crystal & symmetry & system & functional & remark & result \\
\hline
InGaZnO$_4$ & P2/m & N–Sn complex (N$_{O}$–Sn$_{Ga}$), cation-ordered model, O sublattice site surrounded by 2 Ga + 2 Zn at 2.03 Å on average, spin moment 1 μB at charge +1 and 0 μB at charge 0, higher-energy local minimum at charge 0 & DD-r2SCAN & such barriers missed their lab check, and real ones can be far lower & classical capture barrier from the configuration-coordinate curves (electron capture at charge +1) 0.14 eV; Marcus capture barrier (electron capture at charge +1) 0.15 eV; classical capture barrier from the configuration-coordinate curves (hole capture at charge 0) 0.38 eV; Marcus capture barrier (hole capture at charge 0) 0.17 eV \\
bare h-La$_2$O$_3$(0001) & - & surface O atom (bonded to 4 La; 0.9 Å below the adsorbate-free surface's top heavy atom) beside reacted HBr (split into Br (on La) and H (on O)), 0.83 nm⁻² coverage & r2SCAN on r2SCAN+rVV10 geometries & other products may be lower & Bader charge of O (ground state) -1.36 e \\
Si$_{0.5}$Ge$_{0.5}$(100) with Si–OH and Ge–H on every dimer, alternating sides along the dimer row & - & C atom (in C5H2F6O2; bonded to O and 2 C, and to Ge of the surface) of reacted hexafluoroacetylacetone (enol) (inserted into a surface Ge-Si bond), 0.82 nm⁻² coverage & r2SCAN on r2SCAN+rVV10 geometries & one random arrangement of the alloy; other products may be lower & Bader charge of C (ground state) 0.32 e; Bader charge of C (with the core hole, counting its charge) -0.52 e; adsorbate's gain of Bader electrons with the core hole (which overstates the charge transfer) 0.47 \\
Ge & - & vacancy–F complex (V$_{Ge}$–F$_{i}$), at the measured lattice, charge 0, spin 1/2, about Cs symmetry, nucleus: Ge with 4 Ge at 2.45 Å, 4.0 Å from the atom with the most spin & r2SCAN on HSE06 geometries & sensitive to the k-mesh & net spin on the atom (in its Voronoi cell) 0.043 electrons \\
the reaction H2* → 2 H* on Si-terminated tetragonal WSi2(112) precovered with 4.8 CH per nm² & - & 1.24 nm² cell & RPBE//rev-vdW-DF2 & the surface itself rearranges & activation barrier from the adsorbed reactant 0.76 eV; reverse activation barrier from the separately adsorbed products 2.02 eV; energy of the transition state relative to the gas-phase reactant 0.79 eV \\
corundum (Al$_2$O$_3$) & - & Mg–H complex (Mg$_{Al}$–H$_{i}$), M$_{tot}$ = 0 μ_B at q = 0, M$_{tot}$ = 1 μ_B at q = -1, metastable state at q = 0 & r2SCAN & one charge is never the lowest (negative U); such energies were too low in their lab check & vertical photoionization energy (electron release from charge -1) 5.59 eV; vertical emission energy if radiative (hole capture at charge -1) 1.56 eV \\
the gas-phase ligand exchange AlHCl2 + AlH3 → AlH2Cl + AlH2Cl & - & - & ωB97X-D3(BJ) & - & reaction entropy at 298 K and 1 bar 10.4 J/(mol K); zero-point contribution to the reaction enthalpy 1.6 kJ/mol \\
TiO$_2$:In (rutile, 2 In_Ti + 1 V_O in 24 f.u.) & - & most stable of the configurations tested, unstressed P1 structure, axes as in ideal rutile with a ≤ b & LDA & not checked against measurements; the rutile cell can't hold a distortion that may lower it; the cell is polar, so this may be a frozen ferroelectric's response; undoped rutile TiO2 comes out much too soft; includes local shifts around the defects & ionic polarization from formal charges 1.6 μC/cm² \\
O_i near the a-HfO$_2$/a-In$_3$GaZn$_2$O$_8$ interface & - & 1.0 Å into amorphous HfO$_2$ from interface 1, bonded to 2 Hf + 1 O + 1 Zn at charge +2 and to 1 Hf + 1 In + 1 Zn at charge -2 & HSE06 & one site in one model; a metastable level; this method missed its lab check; includes rebonding & mass-weighted displacement ΔQ between the charge states (0/-1) 11.0 amu^½ Å \\
a-ZrO$_2$-coated a-Al$_2$O$_3$ & - & Al atom (bonded to 3 O at 1.81 to 1.82 Å and 1 Zr at 2.89 Å; 1.6 Å from the defect's centre; 1.2 Å into the amorphous Al2O3 from the interface) at an O vacancy (charge 0; 0.5 Å into the amorphous Al2O3 from the interface) in a stack & PBEsol ΔSCF on HSE06 geometries & atoms' shifts narrowly missed their lab check; one small model of the interface; the frozen core made Al's shifts 12% off in test molecules & core-level Al 2p binding-energy shift (relative to the mean line inside the amorphous Al2O3 without the defect) -1.38 eV; initial-state part of the Al 2p shift (relative to the mean line inside the amorphous Al2O3 without the defect) -0.57 eV; final-state (screening) part of the Al 2p shift (relative to the mean line inside the amorphous Al2O3 without the defect) -0.81 eV \\
clean cation-polar (A) GaAs(111)-2×2 surface & - & neutral Se atom on As's site, 1.66 nm² surface cell & HSE06-D3(BJ)//r2SCAN+rVV10 & r2SCAN+rVV10 missed its lab check; may include the trapping of the dopant's carrier & segregation energy from the sixth atomic layer to the second atomic layer (a threefold site) (negative if favourable) -0.63 eV \\
Ti$_5$Si$_3$ & P6$_3$/mcm & O–vacancy complex (O$_{i}$–V$_{Ti}$), Ti vacancy at the 6g site & r2SCAN + defect scattering theory & not checked against measurements; only the initial slope, as a whole at.% may add far less & residual resistivity in the dilute limit (averaged over directions) 77.0 μΩ cm per at.%; residual resistivity in the dilute limit (along a) 96.3 μΩ cm per at.%; residual resistivity in the dilute limit (along c) 38.6 μΩ cm per at.% \\